Calculated properties

We ran r2SCAN+rVV10 on the band of the bend of CH bonded to two C and Ru (mixed with the C-C stretch of CH bonded to two C and Ru; the 2nd highest in wavenumber of 4 such; 2 modes per cell) at the reacting site before the step O-H* + O-Ru(C5H5)* → (O)2Ru* + CpH (earlier: RuCp2 binds at O-H and loses Cp as CpH) on amorphous SiO2 with a surface OH density of 4.1 nm⁻² (1.5 nm² cell) (remark: such values missed their lab check in r2SCAN+rVV10; one small patch, and a learned potential made the glass) and found that its harmonic vibrational frequency (intensity-weighted average) is 1063 cm-1.